Calculated properties

When monoclinic InPaO4 in C2/c, No. 15 is calculated with r2SCAN meta-GGA, the magnetic moment is 0.00 μB/atom.
We ran r2SCAN meta-GGA on rhombohedral Co7H in R-3m, No. 166 and found that its magnetic moment is 1.56 μB/atom.
When orthorhombic Ni2Fe3Te3 in Cmcm, No. 63 is calculated with r2SCAN meta-GGA, the magnetic moment is 0.00 μB/atom.
When hexagonal SrCuO2 in P6/mmm, No. 191 is calculated with r2SCAN meta-GGA (remark: the magnetic order is undecided), the magnetic moment is 0.08 μB/atom.
When tetragonal Cr3ZnB in P4mm, No. 99 is calculated with r2SCAN meta-GGA (remark: the magnetic order is undecided), the magnetic moment is 0.00 μB/atom.
When orthorhombic MoNi4P in Cmcm, No. 63 is calculated with r2SCAN meta-GGA (remark: the magnetic order is undecided), the magnetic moment is 0.24 μB/atom.
When tetragonal Ca5GeP2 in I4/mcm, No. 140 is calculated with r2SCAN meta-GGA, the magnetic moment is 0.00 μB/atom.
When Ni2MoS5 in P2/m is calculated with r2SCAN+rVV10 (remark: the magnetic order is undecided), the magnetic moment is 0.00 μB/atom.
We ran r2SCAN+U on orthorhombic YCoMnF7 in Imma, No. 74 (remark: the magnetic order is undecided) and found that its magnetic moment is 0.00 μB/atom.
When trigonal Sn5Te4 in P-31m, No. 162 is calculated with r2SCAN+rVV10, the magnetic moment is 0.00 μB/atom.
When hexagonal TiCrAs in P-62m, No. 189 is calculated with r2SCAN meta-GGA, the magnetic moment is 0.70 μB/atom.
When trigonal Na6Mn2GaO3F7 in P3m1, No. 156 is calculated with r2SCAN+U, the magnetic moment is 0.00 μB/atom.
When trigonal Cr5HfNb6Se18 in P-31m, No. 162 is calculated with r2SCAN meta-GGA, the magnetic moment is 0.54 μB/atom.
We ran r2SCAN meta-GGA on tetragonal CrRuAl3 in P4/nmm, No. 129 and found that its magnetic moment is 0.00 μB/atom.
When hexagonal Rb2GeF6 in P6_3mc, No. 186 is calculated with r2SCAN meta-GGA, the magnetic moment is 0.00 μB/atom.
We ran r2SCAN meta-GGA on orthorhombic LiCuMn3Te4 in Pna2_1, No. 33 and found that its magnetic moment is 0.00 μB/atom.
When hexagonal ZrF2 in P6_3/mmc, No. 194 is calculated with r2SCAN+rVV10, the magnetic moment is 0.00 μB/atom.
We ran r2SCAN+rVV10 on orthorhombic GaGeSb in Imm2, No. 44 and found that its magnetic moment is 0.00 μB/atom.
We ran r2SCAN meta-GGA on cubic CaB6 in Pm-3m, No. 221 and found that its magnetic moment is 0.00 μB/atom.
We ran r2SCAN meta-GGA on orthorhombic Sr2Gd2O5 in Cmcm, No. 63 and found that its magnetic moment is 0.00 μB/atom.
We ran r2SCAN meta-GGA on hexagonal LaFeGe in P-6m2, No. 187 and found that its magnetic moment is 0.00 μB/atom.
When tetragonal Co3In2P4 in P-4m2, No. 115 is calculated with r2SCAN+rVV10 (remark: the magnetic order is undecided), the magnetic moment is 0.15 μB/atom.
We ran r2SCAN meta-GGA on orthorhombic CoNiIr3In2 in Aem2, No. 39 and found that its magnetic moment is 0.55 μB/atom.
When SrCdAlF7 in C2/c is calculated with r2SCAN meta-GGA, the magnetic moment is 0.00 μB/atom.
When ScCo2Pt in P4mm is calculated with r2SCAN meta-GGA (remark: the magnetic order is undecided), the magnetic moment is 0.87 μB/atom.
When triclinic Cu(SCN)2 in P-1, No. 2 is calculated with r2SCAN+rVV10, the magnetic moment is 0.00 μB/atom.
When trigonal YCu2Si in P3m1, No. 156 is calculated with r2SCAN meta-GGA, the magnetic moment is 0.00 μB/atom.
When LaAl2 in Imma is calculated with r2SCAN meta-GGA, the magnetic moment is 0.00 μB/atom.
When trigonal TiFeAs2 in P-3m1, No. 164 is calculated with r2SCAN meta-GGA, the magnetic moment is 0.00 μB/atom.
We ran r2SCAN meta-GGA on γ-orthorhombic B and found that its magnetic moment is 0.00 μB/atom.
We ran r2SCAN+U+rVV10 on monoclinic PrCu3ScTc3O12 in P2/c, No. 13 (remark: 4f moments left out) and found that its magnetic moment is 0.00 μB/atom.
When orthorhombic Rb2K2ZrPo4 in Pnma, No. 62 is calculated with r2SCAN meta-GGA, the magnetic moment is 0.00 μB/atom.